Crystal & Space group & Case & Functional & Surface energy σ [J m-2] \\
\hline
(131)-oriented Hg$_{2}$YTe surface & Cmcm, orthorhombic & - & r²SCAN+rVV10 & 0.67 \\
(011)-oriented ordered Ga$_{0.75}$Al$_{0.25}$N surface & Pm, monoclinic & - & r²SCAN & 2.01 \\
(010)-oriented SnPtS surface & Pca2$_{1}$, orthorhombic & - & r²SCAN & 0.62 \\
(211)-oriented AcOF surface & F$\bar{4}$3m, cubic & - & r²SCAN & 1.00 \\
(12$\bar{1}$)-oriented YAsP$_{4}$ surface & P2$_{1}$/m, monoclinic & - & r²SCAN & 0.82 \\
(110)-oriented Ba$_{8}$P$_{5}$Br surface & I$\bar{4}$, tetragonal & - & r²SCAN+rVV10 & 0.63 \\
(211)-oriented AgLa$_{5}$Se$_{8}$ surface & I$\bar{4}$, tetragonal & - & r²SCAN+rVV10 & 0.74 \\
Hf2ZnN & P63/mmc & (10-10) surface & r²SCAN & 1.66 \\
(121)-oriented GaInAg$_{2}$Se$_{4}$ surface & I$\bar{4}$, tetragonal & - & r²SCAN+rVV10 & 0.58 \\
(130)-oriented Zr$_{4}$BN surface & Cmmm, orthorhombic & - & r²SCAN & 1.74 \\
Ca(OH)I & P63mc & (10-10) surface & r²SCAN+rVV10 & 0.35 \\
Ba3CoNb2O9 & P-3m1 & (0001) surface & r²SCAN & 0.99 \\
Cu2SiS3 & Cmc21 & (310) surface & r²SCAN & 0.40 \\
(33$\bar{1}$)-oriented Al$_{2}$TeS$_{2}$ surface & Cc, monoclinic & - & r²SCAN & 0.35 \\
BaCuTe2 & P21/c & (110) surface & r²SCAN & 0.28 \\
NiAs-type BaO & P63/mmc & (20-23) surface & r²SCAN & 0.66 \\